First-principles data

When monoclinic Al8 Co1 Cu2 in C2/m is calculated with hybrid DFT (HSE06), the average DOS within approximately ±0.4 eV of the Fermi level is 0.244 states/eV per atom. We ran hybrid DFT (HSE06) on a (110)-oriented tetragonal Nb4 Pt3 Rh1 surface in P4/mmm (slab thickness = 9.9 Å) and found that its average DOS within approximately ±0.2 eV of the Fermi level is 0.697 states/eV per atom. We ran PET-OMat-S (machine-learned potential) on monoclinic Ga2 Ge1 N2 Si1 Sr4 in Pm and found that its polycrystalline shear wave velocity is 2.733 km/s and its elastic Debye temperature θ_D is 313.7 K. When a neutral Ta vacancy in Ta2WRu9 in P4/mmm (48-atom cell) is calculated with DFT (r2SCAN), the average DOS within approximately ±0.4 eV of the Fermi level is 1.054 states/eV per atom. When cubic Al26 P27 Te1 in F-43m is calculated with optPBE-vdW (remark: doubtful), the largest atomic spin magnetic moment is 0.037 μ_B. When orthorhombic triiron carbide in Pnma is calculated with DFT (PBEsol), the spin polarization near E_F is -3.24 % and the largest atomic spin magnetic moment is 1.824 μ_B. We ran AM05 on tetragonal Al3 Hf1 Ni4 in P4/mmm and found that its average DOS within approximately ±0.4 eV of the Fermi level is 0.529 states/eV per atom. When a neutral S self-interstitial in orthorhombic nickelous sulfate in Cmcm (supercell of 48 atoms) is calculated with PBEsol+U (remark: not the ground state), the total spin moment m_s of the cell is 16 μ_B and the largest atomic spin magnetic moment is 1.809 μ_B. When tetragonal Mo10 Nb5 Zr1 in I41/amd (long dopant–dopant distance) is calculated with r²SCAN+D3(BJ)-ATM, the average DOS within approximately ±0.4 eV of the Fermi level is 0.603 states/eV per atom and the pair interaction energy (negative = attractive) is 0.071 eV. We ran N12 on a (100)-oriented orthorhombic Al3 Zr2 surface in Fdd2 (slab thickness = 7.2 Å) (remark: doubtful: it includes the strain energy of another functional's geometry) and found that its surface formation energy is 2.04 J/m². When monoclinic Fr3 Lu1 S6 Y2 in C2/m is calculated with DFT (PBEsol), the static ε_r is 13.6. When orthorhombic Bi3 Sr2 in Pnna is calculated with DFT (PBEsol), the average DOS within approximately ±0.4 eV of the Fermi level is 0.352 states/eV per atom.